Calculated properties

Compound	Case	Functional	Minimum Al–Ni bond length [Å]	Longest Al–Ni bond length [Å]	Shortest Al–Al bond length [Å]	d_max(Al–Al) [Å]	Al–N(ads) bond length [Å]
bare NiAl(110)	surface Al atom (bonded to 6 Ni and 4 Al, and to N of the adsorbate; 0.1 Å above the adsorbate-free surface's top heavy atom; one of 2 alike) beside intact adsorbed NH, coverage 1.08 per nm²	r2SCAN+rVV10	2.45	2.61	2.84	2.96	1.88